AuHf2Si2 in P4/mbm by r²SCAN => interband contribution to ε2 at 3 eV 17, interband contribution to ε2 at 5 eV 11
Pt4Sc2Si3 in Cmce by r²SCAN => interband contribution to ε2 at 3 eV 12, interband contribution to ε2 at 5 eV 10
MgSb in Pnma by r2SCAN+rVV10 => interband contribution to ε2 at 3 eV 7.1, interband contribution to ε2 at 5 eV 8.5
Ca2MoNi3P4 in P-4m2 by r²SCAN => interband contribution to ε2 at 3 eV 11, interband contribution to ε2 at 5 eV 9.3